- the reaction CH2CCH* → CH2C* + CH* on Ru(0001): harmonic transition-state theory on rev-vdW-DF2 (remark: this method missed its lab check on barriers) log10 k_fwd (s⁻¹) at 200 °C 4.8, log10 k_fwd (s⁻¹) at 300 °C 6.2, log10 k_fwd (s⁻¹) at 400 °C 7.2, log₁₀(k_−1/s⁻¹), reverse step, per site with θ = 1 for each reacting adsorbate, T = 300 °C 1.7
- elementary step *MoOCl₃ + *AlH₃ → *AlH₃Cl + *MoOCl₂ on the Mo(110) surface: harmonic transition-state theory on r2SCAN+rVV10//rev-vdW-DF2 (remark: the same calculation in rev-vdW-DF2 missed its lab check on barriers; only an estimate, as no saddle converged; further bonds break past the saddle) common logarithm of the rate constant of the forward reaction in s⁻¹ per site, at 200 °C and unit coverages 2.5, common logarithm of the rate constant of the forward reaction in s⁻¹ per site, at 300 °C and unit coverages 4.2, common logarithm of the rate constant of the forward reaction in s⁻¹ per site, at 400 °C and unit coverages 5.4